DFT results

| Formula | Space group | Functional | Remark | net magnetization [Bohr magnetons per atom] |
|---|---|---|---|---|
| Cs2Ca2Be3F12 | P213 | r²SCAN | - | 0.00 |
| orthorhombic bismuth tellurium bromide (BiTeBr) | Pmmn, no. 59 | r2SCAN+rVV10 | - | 0.00 |
| cubic LaYMg₄ | F-43m, no. 216 | r²SCAN | - | 0.00 |
| Li2CdGeS4 | Pmn21 | r2SCANh | - | 0.00 |
| monoclinic Hg₂BeTe₃ | Cc, no. 9 | HSE06 | - | 0.00 |
| orthorhombic BaCaMgAs₂ | Cmc2₁, no. 36 | r2SCAN+rVV10 | - | 0.00 |
| Mg2GaAsN4 | Pmn21 | r²SCAN | - | 0.00 |
| tetragonal TiGe₂O₆ | P4₂/mnm, no. 136 | HSEsol | - | 0.00 |
| monoclinic Hg₃HfTe₂Cl₆ | P2₁/c, no. 14 | r2SCAN+rVV10 | - | 0.00 |
| monoclinic TlCrP₂O₇ | P2₁/c, no. 14 | r2SCAN+U | - | 0.00 |
| rhombohedral Sr₂Hf₇O₁₆ | R-3, no. 148 | r²SCAN | - | 0.00 |
| monoclinic Sm₂CoMnO₆ | P2₁/c, no. 14 | r2SCAN+U | 4f moments left out | 0.60 |
| 8H-Ba₂CrTaO₆ | - | r2SCAN+U | - | 0.00 |
| monoclinic Cu₂TiTe₃ | C2/m, no. 12 | r2SCAN+rVV10 | - | 0.00 |
| orthorhombic Sr₂Ag₅Zn₅ | Pmmm, no. 47 | r²SCAN | - | 0.00 |
| Hf2GeN | P63/mmc | r²SCAN | - | 0.00 |